At the r2SCAN level, orthorhombic PbSrO3 (001) (space group Pnma) (top layer 2 O, then O) shows a mean in-plane tensile surface stress of 1.7 N/m.
According to r2SCAN+rVV10 with HSE06 band edges, Br on Se's site in NaSmSe2 (space group R-3m) (remark: 4f levels left out) has a (0/+1) defect level above the top of the valence band of 2.50 eV and a donor ionization energy (0/+1) of 0.04 eV.
According to r2SCAN, Te and Zn on each other's sites in Zn8TeSe7 (space group F-43m) (charge: 0) has a formation energy of a close antisite pair of 5.95 eV.
According to r2SCAN+rVV10, BiYS3 (space group P2_1/m) has a monolayer electron affinity of 4.58 eV, an out-of-plane distance between a layer's outermost nuclei of 6.30 Å, a stacking period per layer in the parent crystal of 9.07 Å and a shortest interlayer contact of 3.69 Å.
At the r2SCAN with HSE06 band edges level, a vacancy on the selenium sublattice (V_{Se}) in Al2Cu2SeS3 (space group C2) shows a PL FWHM (300 K, hole capture, initial charge -1) of 0.29 eV.
According to r2SCAN+rVV10 with HSE06 band edges, C17H17ClN2O3 (space group P-1) has a p-type Fermi-level pinning energy relative to the valence band maximum of 0.93 eV.
At the r2SCAN+rVV10 level, Na5H29I2O24 (101) (space group P-1) (top layer 3 H, then H) shows an E_surf of 0.21 J/m^2.
At the RPA+ on HSE06's orbitals level, V_{In} migration in bixbyite In2O3 (charge state -3) (remark: not checked against measurements) shows a migration barrier for a nearest-neighbor hop of 3.36 Å of 2.29 eV.
At the r2SCAN with HSE06 band edges level, sulfur-site fluorine (F_{S}) in BiAgSCl2 (space group Cmcm) shows a PL FWHM (300 K, hole capture, initial charge 0) of 0.54 eV.
According to r2SCAN, monazite-type LaAsO4 (010) (top layer a half layer of O, then O, from the bulk band edges) has an E_vac − E_VBM of 7.56 eV.
According to r2SCAN with HSE06 band edges, N on O's site in Sr6YAl(BO3)6 (space group R-3) (site 18f at 0.03 0.87 0.15) has an unpaired electron count at charge +1 of 0.00, an unpaired electron count at charge 0 of 1 and an unpaired electron count at charge -1 of 0.00.
According to r2SCAN with HSE06 band edges, a vacancy on the palladium sublattice (V_{Pd}) in Pd3CaBa2O6 (space group Fmmm) (16n position, fractional coordinates 0.16, 0, 0.15, growth limit with the lowest E_form for this defect) (remark: further charges may be stable) has a formation energy at the VBM for charge state -1 of 2.57 eV and a formation energy at the VBM for charge state -2 of 3.31 eV.
At the r2SCAN level, SnCo13La6 (101) (space group I4/mcm) (top layer Co, then La) shows a vacuum work function of 3.00 eV.
At the r2SCAN level, the (100) surface of Ca4InGe4 (space group C2/c) (ending in half a plane of In over Ca) shows an E_surf of 0.77 J/m^2.
According to r2SCAN, a random alloy of TaNbGaC (space group P63/mmc) has a volume of 14.3 A^3/atom.
At the r2SCAN+rVV10 with HSE06 band edges level, Cl on O's site in PdGeO4 (space group C2/m) (site 4i at 0.11 0 0.38, in equilibrium with the phases into which the crystal would decompose) (remark: further charges may be stable) shows a defect formation enthalpy with the Fermi energy at midgap of 1.88 eV.
According to r2SCAN+rVV10, WO2Cl2 (space group Pmc2_1) has a layer exfoliation energy of 5.7 meV Å⁻², an energy of exfoliation of 17 meV/atom and an exfoliation energy relative to a lower-energy bulk stacking of 11.4 meV Å⁻².
According to r2SCAN, Al3PdLa3Ge2 (11-20) (space group P-62m) (top layer a half layer of Al, then PdGe2) has a vacuum work function of 4.22 eV.
At the r2SCAN+U level, V3MgO7 (110) (space group Pnma) (top layer O, then V and 2 O, from the bulk band edges) shows an E_vac − E_CBM of 4.01 eV.
At the HSE06 level, terbium-site zirconium (Zr_{Tb}) in ZnTbCsSe3 (space group Cmcm) (remark: 4f levels left out) shows a (0/+1) defect level above the top of the valence band of 2.04 eV, a donor ionization energy (0/+1) of 0.95 eV, an acceptor ionization energy (−1/0) of 2.94 eV and a (−1/0) defect level below the bottom of the conduction band of 0.04 eV.
According to HSE06, N vacancy in CaGeN2 (space group I-42d) (remark: further charges may be stable; The perfect crystal gains by a distortion that a defect or a carrier set off in another calculation, so it is probably unstable at 0 K, and these numbers are for the undistorted form) has a (+1/+3) defect level above the top of the valence band of 0.49 eV, a (+1/+3) defect level below the bottom of the conduction band of 3.54 eV, a (0/+1) defect level above the top of the valence band of 2.39 eV, a donor ionization energy (0/+1) of 1.64 eV, an acceptor ionization energy (−1/0) of 2.44 eV and a (−1/0) defect level below the bottom of the conduction band of 1.59 eV.
According to HSE06, N on O's site in Bi2O2Se (space group C2/c) has a (+1/+3) defect level above the top of the valence band of 0.71 eV, a (+1/+3) defect level below the bottom of the conduction band of 0.90 eV, a (−1/+1) defect level above the top of the valence band of 0.89 eV and a (−1/+1) defect level below the bottom of the conduction band of 0.72 eV.
According to PBE0, the carbon–fluorine complex (C_{O}–F_{i}) in monoclinic HfO2 (remark: C_O–F_i(+5) can rearrange into a lower defect; C_O–F_i(+5) may not be converged; C_O–F_i(+4) can rearrange into a lower defect; C_O–F_i can rearrange into a lower defect) has a (+4/+5) defect level above the top of the valence band of 1.75 eV.
At the r2SCAN level, the (001) surface of CaBiO2F (space group P21/m) (ending in Bi over O) shows a perpendicular relaxation of the outermost bismuth atoms away from the slab's central plane of -0.07 Å.